Computed values

TaRuCoZn (F-43m); LDA; N(E) within ~0.2 eV of E_F 0.176 states/eV per atom; ⟨v_F⟩ 3.658 10⁵ m/s